First-principles data

Task: estimate the HSE06 hybrid DFT result for FeCs3I3Br2F (Pc, #7).
Answer: theoretical E_g^dir 2.37 eV and calculated density 4.01 g cm⁻³

Task: estimate the r2SCAN meta-GGA result for Bi8IrO15 (Cm).
Answer: ΔE_f -1.17 eV atom⁻¹

Task: estimate the r2SCANh result for VTcO4 (I41md).
Answer: mean atomic volume 10.3 A^3/atom

Task: estimate the a test of r2SCAN's magnetic order (no splitting calculated) result for cryolite-type NiNa3F6.
Answer: HSE06-calculated average altermagnetic (AM) splitting of opposite-spin bands 0.000 eV

Q: What does r2SCAN+rVV10 give for Cs6TeS (Imm2, #44)?
A: The ΔE_f is -0.88 eV atom⁻¹.

Task: estimate the r2SCAN+U result for WCu3Y4O12 (P2_12_12, #18) (remark: the magnetic order is undecided).
Answer: net magnetic moment μ 0.05 Bohr magnetons per atom

Task: estimate the AFQMC on cohesion (with the RPA's size correction) result for NbYO4 (I4_1/amd, #141).
Answer: AFQMC atomization energy per atom 7.07 eV atom⁻¹ and fraction of the cohesive energy due to electron correlation 36 %

Q: What does r2SCAN+rVV10 give for Ta2Se5 (P2_1/m, #11)?
A: The ΔE_f is -0.82 eV atom⁻¹.

Q: What does r2SCAN+U give for GaBiBa2O5 (P2_1, #4)?
A: The calculated density is 6.92 g cm⁻³.

Task: estimate the r2SCAN meta-GGA result for RhCo2Li (P3m1, #156).
Answer: ΔE_f 0.08 eV atom⁻¹

Task: estimate the r2SCAN meta-GGA result for BaLa5Ga3 (P63/mcm).
Answer: calculated density 6.42 g cm⁻³, formation energy ΔE_cp relative to the most competing phases 176 meV atom⁻¹, cohesive energy E_c 3.68 eV atom⁻¹ and D(E_F) 0.64 per eV per atom

Q: What does r2SCAN meta-GGA give for Zn3PtPdIrCoCr (P4/nmm, #129) (remark: the magnetic order is undecided)?
A: The maximum atomic magnetic moment μ_max is 1.94 μ_B, the J_s is 0.30 T, the spin polarization ratio at the Fermi energy (absolute value) is 34 % and the energy of the lowest non-ferromagnetic order relative to the ferromagnetic state is -0.4 meV per magnetic atom.

Task: estimate the r2SCAN meta-GGA result for Y2ScAlO6 (P21/c).
Answer: mean atomic volume 11.2 A^3/atom

Q: What does r2SCAN meta-GGA give for Pd5Co (P4/mmm, #123)?
A: The mean atomic volume is 14.4 A^3/atom.

Task: estimate the r2SCAN meta-GGA result for V2IrO6 (P321, #150).
Answer: ΔE_f -2.03 eV atom⁻¹

Task: estimate the r2SCAN meta-GGA result for BaSrIn4 (Imm2).
Answer: net magnetic moment μ 0.00 Bohr magnetons per atom

Task: estimate the r2SCAN meta-GGA result for Sr4O3 (Pm-3m, #221).
Answer: calculated density 4.61 g cm⁻³, formation energy ΔE_cp relative to the most competing phases 122 meV atom⁻¹, cohesive energy E_c 4.67 eV atom⁻¹ and D(E_F) 0.11 per eV per atom

Q: What does r2SCAN with spin-orbit coupling give for Zn2SnSb2Te (P3m1)?
A: The E_inv (r2SCAN, negative for inverted bands) is -0.15 eV.

Task: estimate the DFT (PBEsol) result for RhRuAs2 (Pmn2_1, #31).
Answer: ΔE_f -0.43 eV atom⁻¹

Q: What does r2SCAN meta-GGA give for WTiSi (Fmmm, #69)?
A: The maximum atomic magnetic moment μ_max is 0.24 μ_B, the J_s is 0.00 T, the spin polarization ratio at the Fermi energy (absolute value) is 0.00 % and the energy of the lowest non-ferromagnetic order relative to the ferromagnetic state is -5.1 meV per magnetic atom.

Q: What does r2SCAN+rVV10 give for SiS (C2/c, #15)?
A: The ΔE_f is -0.44 eV atom⁻¹.

Q: What does r2SCAN meta-GGA give for NbTa5C4 (C2/m, #12)?
A: The calculated density is 13.49 g cm⁻³, the formation energy ΔE_cp relative to the most competing phases is 85 meV atom⁻¹, the cohesive energy E_c is 8.29 eV atom⁻¹ and the D(E_F) is 0.23 per eV per atom.

Task: estimate the r2SCAN meta-GGA result for GeIrF8 (C2/c, #15) (remark: the magnetic order is undecided).
Answer: net magnetic moment μ 0.10 Bohr magnetons per atom

Task: estimate the r2SCAN+U result for WNiSiO6 (I4_1/amd, #141).
Answer: ΔE_f -2.16 eV atom⁻¹